{"compound": "c-indium oxide", "system": "substitutional selenium on the oxygen site, +4 charge state, Se relaxes to an interstitial-like position next to the vacated site", "method": "DFT-PBEsol", "on-site force constant of Se (softest direction) [eV/Å²]": 8.1, "on-site force constant of Se (intermediate direction) [eV/Å²]": 21.7, "on-site force constant of Se (stiffest direction) [eV/Å²]": 26.6}
{"compound": "diamond cubic Si", "space_group": "Fd-3m", "system": "Se on Si's site, neutral", "method": "DFT (r2SCAN)", "remark": "rough, as its electronic state depends on the k-points; sensitive to a small gap between the defect's levels", "on-site force constant of Se (softest direction) [eV/Å²]": 5.9, "on-site force constant of Se (intermediate direction) [eV/Å²]": 5.9, "on-site force constant of Se (stiffest direction) [eV/Å²]": 7.4}